First-principles data

Formula & Case & Functional & Remark & Result \\
\hline
cleavage of H2O* into OH* and H* on the (0001) face of ruthenium predosed with 3.1 Me-amd per square nanometre & 1.59 nm² cell, Me-amd: N,N'-dimethylacetamidinate & optB88-vdW//rev-vdW-DF2 & the same calculation in rev-vdW-DF2 missed its lab check on clean surfaces' barriers & E_TS − E_IS, with the adsorbed reactant as initial state 0.48 eV; reverse reaction barrier with respect to separately adsorbed products 0.97 eV \\
the reaction Al(CH3)2* → Al(CH3)* + CH3* on Rh(100) & - & RPBE//rev-vdW-DF2 & the saddle is mainly another motion than the bond's breaking & E_TS − E_IS, with the adsorbed reactant as initial state 0.14 eV \\
dissociation of adsorbed CH3CH(CH3)OH into adsorbed CH3CH(CH3)O and H on PF3-precovered Mo(110) (3.6 PF3 per nm²) & lateral cell area: 1.12 nm² & r2SCAN+rVV10//rev-vdW-DF2 & the same calculation in rev-vdW-DF2 missed its lab check on clean surfaces' barriers & E_TS − E_IS, with the adsorbed reactant as initial state 0.35 eV; TS energy shift, covered minus clean surface, gas-referenced -0.21 eV \\
the reaction N2O* → N2* + O* on Ir(111) precovered with 2.9 CH2CHCH2 per nm² & 1.03 nm² cell & rev-vdW-DF2 & this method missed its lab check on clean surfaces' barriers & E_TS − E_IS, with the adsorbed reactant as initial state 0.02 eV; reverse reaction barrier with respect to separately adsorbed products 1.93 eV; transition-state energy referenced to the vapour-phase reactant -0.95 eV; TS energy shift, covered minus clean surface, gas-referenced -0.43 eV \\